Simulation summary

According to LDA, Sr3Ru2SnO9 (P4/mmm) (remark: doubtful: it includes the strain energy of another functional's geometry) has an E_f of -2.3 eV/atom.

In the lab, AlAs (F-43m) shows a band gap of 2.15 eV (zincblende, 300 K, indirect, excitonic gap, photoluminescence). According to GW (G₀W₀@PBEsol), aluminum arsenide (AlAs) has a calculated band gap of 2.0 eV.

According to PBE, CaMn2As2 (P-3m1) (-1% biaxial strain in the (0001) plane) has a maximum local spin moment of 3.573 μB, a total energy per atom referenced to zero strain of 1.711 meV per atom and a half-trace of the in-plane stress tensor (compression negative) of -1.123 GPa.

According to LDA, GaZnInO4 (R3m) (on the lattice of GaCdInO4) has a directionally averaged hole effective mass (harmonic mean) of 0.898 mₑ.